pristine Co(0001), surface Co atom (bonded to 9 Co, and to O of the adsorbate; 0.1 Å above the adsorbate-free surface's top heavy atom; one of 3 alike) beside reacted MoO2Cl2 (split into ClMoO2 (on Co) and Cl (on Co)), adsorbed at an areal density of 1.19/nm² / PBEsol ΔSCF on r2SCAN+rVV10 geometries (remark: its lab check passed, but had no case like this; other products may be lower; about the mean of a spin-split line) / XPS chemical shift of Co 2p3/2 from the substrate component: -0.24 eV